PBEsol+DMFT run on TiAu2Al (space group P4/mmm), (110) surface, 4.3 Å film finished: largest long-lived d-shell local moment in the paramagnetic state = 0.853 μB, maximum instantaneous local moment of a d shell = 1.803 μB, mass enhancement m*/m = 1.820
PBEsol+DMFT run on Mn2FeNi (space group P4/mmm) finished: largest long-lived d-shell local moment in the paramagnetic state = 3.259 μB, maximum instantaneous local moment of a d shell = 3.488 μB
PBEsol+DMFT run on FeIr3 (space group Pm-3m) finished: largest long-lived d-shell local moment in the paramagnetic state = 1.145 μB, maximum instantaneous local moment of a d shell = 2.167 μB
PBEsol+DMFT run on CoNiIn12 (space group I4/mmm) finished: largest long-lived d-shell local moment in the paramagnetic state = 0.324 μB, maximum instantaneous local moment of a d shell = 1.427 μB, mass enhancement m*/m = 1.204
PBEsol+DMFT run on cubic perovskite strontium ferrate(IV) (space group Pm-3m), Na(Sr) center, 1 of 7 replaced finished: largest long-lived d-shell local moment in the paramagnetic state = 3.569 μB, maximum instantaneous local moment of a d shell = 3.753 μB
PBEsol+DMFT run on RbVOI4 (space group C2/m) finished: largest long-lived d-shell local moment in the paramagnetic state = 1.363 μB, maximum instantaneous local moment of a d shell = 2.006 μB, mass enhancement m*/m = 1.375
PBEsol+DMFT run on Ba2CoNiGa4 (space group P-1) finished: largest long-lived d-shell local moment in the paramagnetic state = 0.277 μB, maximum instantaneous local moment of a d shell = 1.410 μB, mass enhancement m*/m = 1.231
PBEsol+DMFT run on NiCl2 (space group P63mc) finished: largest long-lived d-shell local moment in the paramagnetic state = 1.871 μB, maximum instantaneous local moment of a d shell = 1.904 μB
PBEsol+DMFT run on BaYMnS4 (space group P21/m), neutral Y-on-Mn antisite, 28-atom cell finished: largest long-lived d-shell local moment in the paramagnetic state = 3.750 μB, maximum instantaneous local moment of a d shell = 3.887 μB
PBEsol+DMFT run on BaMnIrAs2 (space group I-4m2), Vac(Mn)^0 center, supercell of 25 atoms (remark: not the ground state) finished: largest long-lived d-shell local moment in the paramagnetic state = 2.835 μB, maximum instantaneous local moment of a d shell = 3.187 μB
PBEsol+DMFT run on Rb2AgNiF6(110) surface (space group Fm-3m), 8.9 Å thick film finished: largest long-lived d-shell local moment in the paramagnetic state = 1.824 μB, maximum instantaneous local moment of a d shell = 1.880 μB
PBEsol+DMFT run on CrFeSb4 (space group P2/m) finished: largest long-lived d-shell local moment in the paramagnetic state = 3.466 μB, maximum instantaneous local moment of a d shell = 3.687 μB
PBEsol+DMFT run on MnFe2Si (space group Fm-3m), Co(Si) center, 1 of 8 replaced finished: largest long-lived d-shell local moment in the paramagnetic state = 2.572 μB, maximum instantaneous local moment of a d shell = 2.943 μB
PBEsol+DMFT run on MnSnS4, neutral Sn vacancy in a sheet, 36-atom cell finished: largest long-lived d-shell local moment in the paramagnetic state = 3.348 μB, maximum instantaneous local moment of a d shell = 3.563 μB
PBEsol+DMFT run on CaMnFeGe2(100) surface (space group I-4m2), 3.9 Å thick film finished: largest long-lived d-shell local moment in the paramagnetic state = 3.337 μB, maximum instantaneous local moment of a d shell = 3.518 μB
PBEsol+DMFT run on NaTl2CrCl6 (space group P-3m1) finished: largest long-lived d-shell local moment in the paramagnetic state = 3.055 μB, maximum instantaneous local moment of a d shell = 3.212 μB